Computed values

GGA-PBEsol run on ZrO2 in space group Pca2₁ (No. 29), (111) film at 0% biaxial strain, lowest unconstrained path found for polarization reversal in 32 formula units (remark: not checked against measurements) finished: activation barrier for ferroelectric switching = 41.7 meV per formula unit
r2SCAN + spin-orbit coupling + Boltzmann transport with a constant relaxation time run on Hf3Ni2Si3 (space group Cmcm, No. 63), r2SCAN structure, axes a < b < c (remark: the same calculation in r2SCAN missed its lab check on Hall coefficients for a constant mean free path) finished: weak-field ordinary Hall coefficient at 295 K with the magnetic field along the a axis = -1.72 ×10⁻¹⁰ m³/C, 295 K ordinary Hall coeff. (low field, B along b, − for electrons, + for holes) = 2.29 ×10⁻¹⁰ m³/C, ordinary weak-field Hall coefficient at 295 K with the field along the c axis (negative for electron-like carriers) = 6.93 ×10⁻¹⁰ m³/C, ordinary Hall effect (OHE) coefficient averaged over orientations at 295 K (weak field, negative for electrons) = 2.50 ×10⁻¹⁰ m³/C
ωB97M-V//ωB97X-D3(BJ) run on the gas-phase dissociation Ir(EtCp)(CO)2 → Ir(EtCp)(CO) + CO (remark: not checked against measurements; a ground state's spin is unsure) finished: bond dissociation energy at 0 K = 2.81 eV
r2SCAN+rVV10 run on OH-terminated amorphous SiO2 (4.1 OH nm⁻²), reaction O-H* + Ru(dmbd)(CO)3 → O-Ru(CO)3(dmbd·H)* (Ru(dmbd)(CO)3 = tricarbonyl(2,3-dimethylbutadiene)ruthenium) at a full inhibitor layer of trimethoxy(propyl)silane (bound by Si(nPr)(OMe)3 + H* → SiC5H13O2* + CH4O; 2.8 per nm²), less one molecule per cell,, 1.45 nm² cell (remark: an unconfirmed saddle; one patch of a glass that a learned potential made; the slab has a lower form) finished: reacting H-C distance at the transition state = 1.43 Å, reacting Ru-O distance at the transition state = 2.17 Å, reacting O-H distance at the transition state = 1.24 Å, reacting Ru-C distance at the transition state = 2.26 Å
ωB97M-V//r2SCAN+rVV10 with a CCSD(T) cluster correction run on H-covered Si(110), reaction Si3H8(g) + H* → Si2H5* + SiH4(g) (exchange with a surface group; the molecule's Si atom gives one of its own H atoms to the leaving group, and takes the surface's) at a surface Si atom, 1.25 nm² cell (remark: not checked against measurements) finished: activation energy from the adsorbed state = 1.84 eV, transition state energy with respect to the isolated reactants = 1.44 eV, E_a,rev (from adsorbed products) = 1.93 eV, overall activation energy, largest rise from any state to a later one, with desorption included = 1.84 eV
HSE06 on r2SCAN geometries run on amorphous oxide of In and Zn in the atomic ratio 1:2, O atom (bonded to 4 In; 3.02 Å from the defect) at an O vacancy holding one H (charge -1; as H on metal; the missing O was bonded to 1 In and 3 Zn; nearest metals In at 1.9 Å, Zn at 1.9 Å, Zn at 2.3 Å, Zn at 2.4 Å and Zn at 3.6 Å) (remark: such values missed their lab check; a learned potential made the glass; it may ionize in a larger cell; metals trap two of the electrons, and in HSE06 such forms are almost never as stable as charge +1) finished: ¹⁷O quadrupolar coupling constant C_Q = 2.24 MHz
LAK on r2SCAN geometries run on InGaZnO4 (amorphous, quench rate = 270 K/ps), In atom (bonded to 6 O; 2.33 Å from the defect) at an O vacancy holding two H (charge +2; as one H on metal and a hydroxyl; the missing O was bonded to 1 In, 1 Ga and 2 Zn; nearest metals Ga at 1.8 Å, Zn at 2.1 Å, In at 2.3 Å, Zn at 2.5 Å and Zn at 3.3 Å) (remark: such values missed their lab check, which had only other elements; a learned potential made the glass) finished: QCC C_Q for In-115 = 187 MHz
ωB97M-V//ωB97X-D3(BJ) run on gaseous IrO(OH)2, name: dihydroxooxoiridium finished: spin multiplicity of the lowest electronic state = 2
rev-vdW-DF2 run on the reaction Ru(CH2CHCHCH)* → Ru* + CH2CHCHCH* on Ru(0001) (remark: this method missed its lab check) finished: activation energy from the adsorbed reactant = 0.53 eV
r2SCAN+rVV10 run on charge-compensated Gd-doped tetragonal Hf0.5Zr0.5O2 (P42/nmc) with Gd on 6.25% of cation sites and vacancies on 1.56% of O sites, clamped to the polar phase's (001) plane at +3% biaxial strain, in its own lowest orientation, one quasi-random Hf15Zr15Gd2O63 cell (remark: the tetragonal cell is distorted, and is tetragonal only on average) finished: mean Born dynamical charge of Gd = 3.99 e, mean Born dynamical charge of Hf = 5.13 e, mean Born dynamical charge of Zr = 5.25 e, mean Born dynamical charge of O = -2.60 e
transition-state theory on RPBE//r2SCAN+rVV10 run on H-covered Si(110), reaction H* + H* → H2(g) (recombinative desorption) at two top atoms that surface each other across a trough (Ge-H and Ge-H), 1.25 nm² cell (remark: r2SCAN+rVV10 missed its lab check on barriers) finished: log10 of the rate constant in s⁻¹ at 400 °C = 2.1, log10 of the rate constant in s⁻¹ at 600 °C = 5.0, log10 of the rate constant in s⁻¹ at 800 °C = 6.8, log10 of the rate constant in s⁻¹ at 1000 °C = 8.1
r2SCAN ΔSCF on r2SCAN+rVV10 geometries run on clean Rh(111), O atom (bonded to C and Si, and to Rh of the surface; one of 3 alike) of intact adsorbed Si(OEt)4, coverage 1.01 per nm² (remark: not checked against measurements) finished: initial-state part of the O 1s shift (relative to O bonded to C and Si in gaseous Si(OEt)4, after adding the adsorbate-free surface's work function) = 2.76 eV
HSE06 hybrid DFT run on CuAu-ordered GaAlAs2, copper dopant on an aluminum site (Cu_Al), an ordered alloy (remark: may be too deep; this method missed its lab check on levels) finished: 300 K emission peak width (FWHM) for capture of a CBM electron by the -1 charge state = 0.20 eV
RPBE//r2SCAN+rVV10 run on surface-fluorinated bixbyite In2O3(111) (F coverage: 3.4 atoms/nm²), reaction In* + 3 F* + H(Me2amd)(g) → In vacancy + InF2(Me2amd)(g) + HF(g) (Me2amd = N,N'-dimethylacetamidinate) at a top In atom (originally bonded to 3 O and 3 F), 1.78 nm² cell (remark: r2SCAN+rVV10 missed its lab check on which materials etch) finished: overall reaction energy per removed atom = 3.37 eV
B2GP-PLYP-D3(BJ)//ωB97X-D3(BJ) run on the gas-phase ion-pair formation e⁻ + TaMeCl2 → TaMeCl⁺ + Cl⁻ + e⁻ (remark: not checked against measurements; a ground state's spin is unsure) finished: thermodynamic threshold energy at 0 K = 8.58 eV
transition-state theory on r2SCAN+rVV10 run on OH-terminated amorphous HfO2 (6.7 OH nm⁻²), reaction [C4H4N]* + HfCp(NMe2)3 → NMe2* + [C4H4N]Hf(C5H5)(NMe2)2 (HfCp(NMe2)3 = (cyclopentadienyl)tris(dimethylamido)hafnium) at a full inhibitor layer of pyrrole (bound by pyrrole + OH* → C4H4N* + H2O; 3.3 per nm²), less one molecule per cell,, 1.19 nm² cell, gas at 10 Pa (remark: not checked against measurements; from a constrained structure, not a true saddle; one patch of a glass that a learned potential made; with estimated vibrations) finished: common logarithm of the net per-site reaction rate in s⁻¹ at 150 °C, competition from other reactions ignored = -3.9, common logarithm of the net per-site reaction rate in s⁻¹ at 250 °C, competition from other reactions ignored = -3.8, common logarithm of the net per-site reaction rate in s⁻¹ at 350 °C, competition from other reactions ignored = -4.0